Computed values

With HSE06 on r2SCAN geometries, we obtain for an O atom (bonded to 3 Ga; 2.92 Å from the defect) at an O vacancy with one H 2.9 Å away (charge -1; as H on metal; the missing O was bonded to 3 Ga; the metals nearest to the vacant site are Ga at 1.3 Å, Ga at 1.6 Å, Ga at 2.6 Å, Ga at 3.5 Å and Ga at 3.5 Å) in am-Ga2O3 (remark: such values missed their lab check; a learned potential made the glass; metals trap two of the electrons) a ¹⁷O QCC (C_Q) of 6.69 MHz.
With r2SCAN meta-GGA, we obtain for a defect pair of oxygen incorporated on the nitrogen sublattice and hafnium incorporated on the aluminum sublattice in w-aluminum nitride (in the q = 0 charge state) a Bader charge on a single N atom at 3.3 Å from the defect centre of -2.41 e, an average net Bader charge of 2 nitrogen atoms at a distance of 3.5 Å from the defect centre of -2.40 e and an average net Bader charge of 2 aluminum atoms at a distance of 3.7 Å from the defect centre of 2.40 e.
With r2SCAN on HSE06 geometries, we obtain for a defect pair of an interstitial hydrogen atom and phosphorus incorporated on the silicon sublattice in hafnium silicate [I4_1/amd, No. 141] (charge -1, spin 1/2, about C1 symmetry, nucleus: O with 1 P at 1.70 Å and 2 Hf at 2.10 to 2.11 Å, 1.7 Å from the atom with the most spin) (remark: this charge is never the stable one; in a test radical the isotropic part was over 25% off the all-electron value) an isotropic part of the ¹⁷O hyperfine tensor of -34.3 MHz and an electron–nuclear dipolar coupling constant T for ¹⁷O (A∥ = A_iso + 2T) of -10.5 MHz.
Calculations on a vacancy of Se next to interstitial H in 2H-WSe2 [P63/mmc] (2H polytype, at the measured lattice, charge 0, Cs symmetry, local vibrational mode: the 2nd highest of 3, an asymmetric W-H-W stretch) with r2SCAN meta-GGA yield a harmonic frequency of 1169 cm-1 and an ω_harm (defect H → D) of 829 cm-1.
With HSE06 on r2SCAN+rVV10 geometries, we obtain for AlN in the flat-layer P6_3/mmc-type hexagonal structure (planarity imposed), with Mg on 8.33% and Ti on 8.33% of cation sites (epitaxially strained to the (0001) plane of the wurtzite phase at +1% biaxial strain, single Al40Mg4Ti4N48 SQS) (remark: not checked against measurements) an energy difference from the wurtzite film, E − E_film(wurtzite) of 246.7 meV per formula unit.
Calculations on phosphorus incorporated on the zinc sublattice in sphalerite (zinc sulfide) (using elemental reference phases for the atomic chemical potentials) with r2SCAN with HSE06 band edges (remark: not checked against measurements) yield a formation energy for EF in the middle of the band gap of 4.20 eV and a stable charge state q at midgap EF of 1 e.
Calculations on an O atom (bonded to 1 In, 1 Ga and 2 Zn at 1.87 to 2.24 Å) in amorphous multicomponent oxide with In, Ga and Zn cations in a mole ratio of 2:1:3 (pristine, quenched model 3) with r2SCAN with semicore states (remark: such values missed their lab check; a learned potential made the glass) yield a ¹⁷O QCC (C_Q) of -2.87 MHz.
With optB88-vdW//rev-vdW-DF2, we obtain for SiF2I(ads) → SiFI(ads) + F(ads) on tetragonal MoSi2(110) (Mo/Si termination) (remark: the same calculation in rev-vdW-DF2 missed its lab check) an activation energy from the adsorbed reactant of 0.95 eV.
Calculations on S on O's site next to Ta on Hf's site in monoclinic HfO2 [P21/c] (in its lowest form at each charge) with r2SCAN meta-GGA (remark: not checked against measurements) yield a relaxation volume for q = -1, EF at the VBM of 5.2 Å³ and a ΔV_rel (q = -1, EF = EC) of 4.4 Å³.
With r2SCAN ΔSCF on r2SCAN+rVV10 geometries, we obtain for a C atom (in C5H12AlO; bonded to 3 H and Al) of reacted AlMe2(OiPr) (split into C5H12AlO (on Ta) and H (on Ta)) on bare Ta(110) (coverage 0.81 per nm²) (remark: not checked against measurements; other products may be lower; a charge-transfer final state, so the main line may lie higher) a ΔBE (C 1s, adsorbate-free surface WF added) vs. C bonded to 3 H and Al in the gas-phase DMAI monomer, AlMe2(OiPr) of -0.96 eV and a final-state (screening) part of the C 1s shift (relative to C bonded to 3 H and Al in gaseous AlMe2(OiPr), after adding the adsorbate-free surface's work function) of -1.92 eV.
With r2SCAN meta-GGA, we obtain for layered hexagonal (held flat) AlN with Ca on 12.5% of the cation sites and compensating vacancies on 4.17% of the N sites (stress-free, one quasi-random Al42Ca6N46 cell) (remark: not checked against measurements) an E − Ewz of 191.1 meV per formula unit.
Calculations on polar orthorhombic (Pca21) HfO2 with Nd on 6.25% of the cation sites and compensating vacancies on 1.56% of the O sites (clamped to the polar phase's (001) plane at 0% biaxial strain, in its own lowest orientation, one quasi-random Hf30Nd2O63 cell) with r2SCAN meta-GGA (remark: not checked against measurements) yield an energy above the polar Pca2_1 film of 0.0 meV per formula unit.